DFT results

DFT-r2SCAN run on Rb2KMnO3 (C2/m, monoclinic) finished: calculated E_CBM − E_VBM over the mesh k-points only (may exceed the true Eg, taken as 0 if below 0.1 eV) = 0.78 eV
DFT-PBE run on Pr6Fe16Ge7 (Fm-3m, cubic) (remark: 4f levels left out) finished: calculated E_CBM − E_VBM over the mesh k-points only (may exceed the true Eg, taken as 0 if below 0.1 eV) = 0.00 eV
PBE+U run on CdZn3Cr4O12 (Im-3, cubic) finished: calculated E_CBM − E_VBM over the mesh k-points only (may exceed the true Eg, taken as 0 if below 0.1 eV) = 0.00 eV
DFT-r2SCAN run on Cu2CoF5 (C2/c, monoclinic) finished: calculated E_CBM − E_VBM over the mesh k-points only (may exceed the true Eg, taken as 0 if below 0.1 eV) = 0.00 eV
DFT-r2SCAN run on Li3SbNi2O6 (C2/m, monoclinic) finished: calculated E_CBM − E_VBM over the mesh k-points only (may exceed the true Eg, taken as 0 if below 0.1 eV) = 2.73 eV
PBE+U run on AgCoZr2F11 (P-1, triclinic) finished: calculated E_CBM − E_VBM over the mesh k-points only (may exceed the true Eg, taken as 0 if below 0.1 eV) = 2.33 eV
DFT-PBE run on CrCoP (Pmn2_1, orthorhombic) finished: calculated E_CBM − E_VBM over the mesh k-points only (may exceed the true Eg, taken as 0 if below 0.1 eV) = 0.00 eV
DFT-PBE run on Ti6Ni7Ga16 (Fm-3m, cubic) finished: calculated E_CBM − E_VBM over the mesh k-points only (may exceed the true Eg, taken as 0 if below 0.1 eV) = 0.00 eV
PBE+U run on BaPb3V4O12 (R-3, rhombohedral) finished: calculated E_CBM − E_VBM over the mesh k-points only (may exceed the true Eg, taken as 0 if below 0.1 eV) = 1.04 eV
PBE+U run on Eu2Mn2Zn3Sb (Cmcm) finished: calculated E_CBM − E_VBM over the mesh k-points only (may exceed the true Eg, taken as 0 if below 0.1 eV) = 0.00 eV
PBE+U run on Pb4Hf2V2O13 (Imm2, orthorhombic) finished: calculated E_CBM − E_VBM over the mesh k-points only (may exceed the true Eg, taken as 0 if below 0.1 eV) = 1.79 eV
DFT-r2SCAN run on MnGaTaO5 (C2/c, monoclinic) finished: calculated E_CBM − E_VBM over the mesh k-points only (may exceed the true Eg, taken as 0 if below 0.1 eV) = 2.97 eV
PBE+U run on EuCo9Sn2 (I4_1/amd, tetragonal) finished: calculated E_CBM − E_VBM over the mesh k-points only (may exceed the true Eg, taken as 0 if below 0.1 eV) = 0.00 eV
DFT-r2SCAN run on LiCr3Fe2O8 (R3m, rhombohedral) finished: calculated E_CBM − E_VBM over the mesh k-points only (may exceed the true Eg, taken as 0 if below 0.1 eV) = 1.05 eV
PBE+U run on Ba2SrNi2O5 (Immm, orthorhombic) finished: calculated E_CBM − E_VBM over the mesh k-points only (may exceed the true Eg, taken as 0 if below 0.1 eV) = 1.56 eV
DFT-r2SCAN run on Na7Ni5AgO10 (Cm) finished: calculated E_CBM − E_VBM over the mesh k-points only (may exceed the true Eg, taken as 0 if below 0.1 eV) = 0.00 eV
DFT-r2SCAN run on PdV2O6 (R3, rhombohedral) finished: calculated E_CBM − E_VBM over the mesh k-points only (may exceed the true Eg, taken as 0 if below 0.1 eV) = 1.13 eV
DFT-PBE run on Rh11PdNi2B6 (Cm, monoclinic) finished: calculated E_CBM − E_VBM over the mesh k-points only (may exceed the true Eg, taken as 0 if below 0.1 eV) = 0.00 eV
DFT-r2SCAN run on PbCr3O7 (P2_1/m, monoclinic) finished: calculated E_CBM − E_VBM over the mesh k-points only (may exceed the true Eg, taken as 0 if below 0.1 eV) = 0.00 eV
DFT-r2SCAN run on Li5Ti2Ni5O12 (C2, monoclinic) finished: calculated E_CBM − E_VBM over the mesh k-points only (may exceed the true Eg, taken as 0 if below 0.1 eV) = 0.56 eV
DFT-r2SCAN run on Sr2Mg2MnF10 (C2/m, monoclinic) finished: calculated E_CBM − E_VBM over the mesh k-points only (may exceed the true Eg, taken as 0 if below 0.1 eV) = 4.00 eV
PBE+U run on LaNi2VO7 (Pmmn) finished: calculated E_CBM − E_VBM over the mesh k-points only (may exceed the true Eg, taken as 0 if below 0.1 eV) = 0.00 eV
DFT-r2SCAN run on BaLaVO4 (I4mm, tetragonal) finished: calculated E_CBM − E_VBM over the mesh k-points only (may exceed the true Eg, taken as 0 if below 0.1 eV) = 0.17 eV
PBE+U run on Eu2Pt7In16 (Cmmm, orthorhombic) finished: calculated E_CBM − E_VBM over the mesh k-points only (may exceed the true Eg, taken as 0 if below 0.1 eV) = 0.00 eV
PBE+U run on RbCaV3O9 (P-6c2, hexagonal) finished: calculated E_CBM − E_VBM over the mesh k-points only (may exceed the true Eg, taken as 0 if below 0.1 eV) = 2.96 eV
DFT-r2SCAN run on TiFeO2F2 (C2/c, monoclinic) finished: calculated E_CBM − E_VBM over the mesh k-points only (may exceed the true Eg, taken as 0 if below 0.1 eV) = 0.79 eV
PBE+U run on FeNiBi2O8 (Imm2, orthorhombic) finished: calculated E_CBM − E_VBM over the mesh k-points only (may exceed the true Eg, taken as 0 if below 0.1 eV) = 0.00 eV
DFT-r2SCAN run on Li7Co3Mn2O12 (C2/m, monoclinic) finished: calculated E_CBM − E_VBM over the mesh k-points only (may exceed the true Eg, taken as 0 if below 0.1 eV) = 1.47 eV
DFT-r2SCAN run on PtFeSn2O6 (Cmmm, orthorhombic) finished: calculated E_CBM − E_VBM over the mesh k-points only (may exceed the true Eg, taken as 0 if below 0.1 eV) = 0.00 eV
DFT-r2SCAN run on Ba2Mn5Ge3O18 (P-6, hexagonal) finished: calculated E_CBM − E_VBM over the mesh k-points only (may exceed the true Eg, taken as 0 if below 0.1 eV) = 0.45 eV
PBE+U run on Cd2CrPO6 (Cmcm, orthorhombic) finished: calculated E_CBM − E_VBM over the mesh k-points only (may exceed the true Eg, taken as 0 if below 0.1 eV) = 0.92 eV
DFT-PBE run on LiErV (P6_3mc, hexagonal) (remark: 4f levels left out) finished: calculated E_CBM − E_VBM over the mesh k-points only (may exceed the true Eg, taken as 0 if below 0.1 eV) = 0.00 eV